First-principles data

compound; case; theory; remark; result
gaseous ZrCl2(OtBu); name: (tert-butoxo)dichlorozirconium; B2GP-PLYP-D3(BJ)//ωB97X-D3(BJ); not checked against measurements; "ionization energy without geometry relaxation 7.12 eV; adiabatic ionization potential 6.87 eV; E(neutral) − E(anion) with both at the neutral equilibrium geometry 0.82 eV; adiabatic electron affinity (AEA) 0.89 eV; vertical detachment energy of the anion 0.95 eV"
gaseous PHMe2; name: dimethylphosphine; CCSD(T)//ωB97X-D3(BJ); -; ionization energy without geometry relaxation 9.07 eV
gaseous W(CO)3(N2); name: tricarbonyl(dinitrogen)tungsten; PBE0-D3(BJ)//ωB97X-D3(BJ); not checked against measurements; "ionization energy without geometry relaxation 8.11 eV; adiabatic ionization potential 8.05 eV; E(neutral) − E(anion) with both at the neutral equilibrium geometry 1.74 eV; adiabatic electron affinity (AEA) 1.88 eV; vertical detachment energy of the anion 2.35 eV"
gaseous SiHCl2I; name: dichloroiodosilane; PBE0-D3(BJ)//ωB97X-D3(BJ); -; "ionization energy without geometry relaxation 9.97 eV; adiabatic ionization potential 9.67 eV"
gaseous SiFClBr2; name: dibromochlorofluorosilane; ωB97M-V//ωB97X-D3(BJ); -; "ionization energy without geometry relaxation 11.14 eV; adiabatic ionization potential 10.66 eV"
gaseous AlFI2; name: fluorodiiodoaluminium; PBE0-D3(BJ)//ωB97X-D3(BJ); -; "ionization energy without geometry relaxation 9.69 eV; adiabatic ionization potential 9.60 eV"
gaseous TeOBr2; name: dibromooxotellurium; B2GP-PLYP-D3(BJ)//ωB97X-D3(BJ); not checked against measurements; "ionization energy without geometry relaxation 10.43 eV; adiabatic ionization potential 10.11 eV; E(neutral) − E(anion) with both at the neutral equilibrium geometry 1.15 eV; adiabatic electron affinity (AEA) 2.79 eV; vertical detachment energy of the anion 3.90 eV"
gaseous AsO2Cl; name: chlorodioxoarsenic; PBE0-D3(BJ)//ωB97X-D3(BJ); not checked against measurements; "ionization energy without geometry relaxation 11.89 eV; adiabatic ionization potential 11.43 eV; E(neutral) − E(anion) with both at the neutral equilibrium geometry 1.42 eV; adiabatic electron affinity (AEA) 3.05 eV; vertical detachment energy of the anion 4.09 eV"
gaseous TiCp(OMe)3; name: (cyclopentadienyl)trimethoxotitanium; PBE0-D3(BJ)//ωB97X-D3(BJ); not checked against measurements; "ionization energy without geometry relaxation 8.37 eV; adiabatic ionization potential 7.84 eV; adiabatic electron affinity (AEA) 0.49 eV; vertical detachment energy of the anion 1.14 eV"
gaseous AlMe2(OSiH3); name: dimethyl(siloxo)aluminium; r²SCAN-D4//ωB97X-D3(BJ); not checked against measurements; "ionization energy without geometry relaxation 9.31 eV; adiabatic ionization potential 8.92 eV; adiabatic electron affinity (AEA) 0.28 eV; vertical detachment energy of the anion 1.13 eV"
gaseous YCl; name: yttrium monochloride; CCSD(T)//ωB97X-D3(BJ); not checked against measurements; "ionization energy without geometry relaxation 6.70 eV; adiabatic ionization potential 6.67 eV; E(neutral) − E(anion) with both at the neutral equilibrium geometry 0.44 eV; adiabatic electron affinity (AEA) 0.56 eV; vertical detachment energy of the anion 0.65 eV"
gaseous CoCl(CO); name: carbonylchlorocobalt; PBE0-D3(BJ)//ωB97X-D3(BJ); not checked against measurements; "ionization energy without geometry relaxation 9.22 eV; adiabatic ionization potential 8.86 eV; adiabatic electron affinity (AEA) 1.65 eV; vertical detachment energy of the anion 1.85 eV"
gaseous InF2; name: indium difluoride; ωB97M-V//ωB97X-D3(BJ); not checked against measurements; "ionization energy without geometry relaxation 10.09 eV; adiabatic ionization potential 8.99 eV; E(neutral) − E(anion) with both at the neutral equilibrium geometry 2.74 eV; adiabatic electron affinity (AEA) 3.17 eV; vertical detachment energy of the anion 3.51 eV"
gaseous InCl(NMe3); name: chloro(trimethylamine)indium; ωB97M-V//ωB97X-D3(BJ); not checked against measurements; "ionization energy without geometry relaxation 8.16 eV; adiabatic ionization potential 7.78 eV; adiabatic electron affinity (AEA) 0.12 eV; vertical detachment energy of the anion 0.23 eV"
gaseous RhMeF; name: fluoro(methyl)rhodium; PBE0-D3(BJ)//ωB97X-D3(BJ); not checked against measurements; "ionization energy without geometry relaxation 8.97 eV; adiabatic ionization potential 8.82 eV; E(neutral) − E(anion) with both at the neutral equilibrium geometry 1.29 eV; adiabatic electron affinity (AEA) 1.95 eV; vertical detachment energy of the anion 2.27 eV"
gaseous ScCl3(NH3); name: amminetrichloroscandium; PBE0-D3(BJ)//ωB97X-D3(BJ); not checked against measurements; "ionization energy without geometry relaxation 10.48 eV; adiabatic ionization potential 10.00 eV; E(neutral) − E(anion) with both at the neutral equilibrium geometry 0.39 eV; adiabatic electron affinity (AEA) 0.68 eV; vertical detachment energy of the anion 1.47 eV"